Compound  Symmetry  experiment  Functional  Result
CsAgCl2  P2/m  -  r2SCAN  density 3.82 g/cm³; energy above competing phases 62 meV/atom
SrMnGe  P4/nmm  -  PBE  density 5.00 g/cm³; energy above competing phases 79 meV/atom; cohesive energy 3.42 eV/atom; states at Fermi level 0.10 per eV per atom
CsCuCl3  Pbcn  -  PBE  density 3.28 g/cm³; energy above competing phases 16 meV/atom; cohesive energy 2.88 eV/atom
Re<sub>2</sub>Rh  Cmcm  -  r2SCAN  density 18.44 g/cm³; cohesive energy 7.00 eV/atom; states at Fermi level 0.659 per eV per atom
Mn<sub>3</sub>CN  C2/m  -  r2SCAN  density 6.17 g/cm³; cohesive energy 4.69 eV/atom; states at Fermi level 0.276 per eV per atom
Be<sub>3</sub>GaAsTe<sub>3</sub>  R3m  -  r2SCAN  density 5.07 g/cm³; energy above competing phases 9 meV/atom; cohesive energy 3.44 eV/atom
LiTiPdAl  F-43m  -  r²SCAN+rVV10  density 5.49 g/cm³; energy above competing phases -61 meV/atom; cohesive energy 4.27 eV/atom
LaAgSI2  R-3m  -  r²SCAN+rVV10  density 5.16 g/cm³; energy above competing phases 10 meV/atom; cohesive energy 4.10 eV/atom
PbBi2Se4  R-3m  -  r²SCAN+rVV10  density 7.70 g/cm³; energy above competing phases 1 meV/atom; cohesive energy 3.22 eV/atom
Cs2Li2SnO4  P-1  -  r2SCAN  density 4.72 g/cm³; energy above competing phases 16 meV/atom; cohesive energy 3.95 eV/atom
Na<sub>2</sub>Ag<sub>2</sub>Sn  Fdd2  -  r2SCAN  density 5.01 g/cm³; cohesive energy 2.37 eV/atom
RbCrCl<sub>4</sub>  P4/mmm  -  r²SCAN+U  density 2.68 g/cm³; energy above competing phases 174 meV/atom
Ta<sub>4</sub>AlGe  P4/nbm  -  PBE  density 13.33 g/cm³; energy above competing phases 33 meV/atom; cohesive energy 6.88 eV/atom; states at Fermi level 0.62 per eV per atom
Rb<sub>2</sub>SrF<sub>4</sub>  Cmce  -  r2SCAN  density 3.61 g/cm³; cohesive energy 4.37 eV/atom
Be<sub>4</sub>AlPS<sub>4</sub>  P2<sub>1</sub>  -  PBE  density 2.34 g/cm³; energy above competing phases 57 meV/atom; cohesive energy 4.33 eV/atom
Pb<sub>2</sub>Cu<sub>2</sub>F<sub>15</sub>  P321  -  r2SCAN  density 5.42 g/cm³; cohesive energy 3.08 eV/atom; states at Fermi level 0.45 per eV per atom
Hf<sub>2</sub>Al<sub>4</sub>C<sub>5</sub>  R-3m  -  r2SCAN  density 6.71 g/cm³; energy above competing phases 19 meV/atom; cohesive energy 6.45 eV/atom; states at Fermi level 0.16 per eV per atom
K<sub>2</sub>Si<sub>2</sub>O<sub>5</sub>  I2<sub>1</sub>3  K2Si2O5 (phase not stated): density 2.5 g/cm³  r2SCAN  density 2.44 g/cm³; energy above competing phases 80 meV/atom; cohesive energy 5.46 eV/atom
ScZr<sub>6</sub>In  Pmmn  -  r2SCAN  density 6.35 g/cm³; energy above competing phases 29 meV/atom; cohesive energy 5.21 eV/atom; states at Fermi level 0.76 per eV per atom
Li<sub>3</sub>Ac<sub>3</sub>P<sub>4</sub>  R-3m  -  r²SCAN+rVV10  density 5.74 g/cm³; energy above competing phases 5 meV/atom; cohesive energy 4.42 eV/atom
C<sub>8</sub>H<sub>10</sub>O<sub>2</sub>S<sub>2</sub>  P1  -  r²SCAN+D4  density 1.47 g/cm³; energy above competing phases 186 meV/atom
C8N4S8  P-1  -  r²SCAN+D4  density 1.69 g/cm³; energy above competing phases 466 meV/atom
Sr<sub>3</sub>Re<sub>2</sub>O<sub>9</sub>  R-3m  -  PBE  density 7.12 g/cm³; energy above competing phases 20 meV/atom; cohesive energy 5.76 eV/atom; states at Fermi level 0.33 per eV per atom
B-Ta<sub>2</sub>O<sub>5</sub>  C2/c  Ta2O5 (rhombic): density 8.2 g/cm³  r²SCAN+U  density 8.75 g/cm³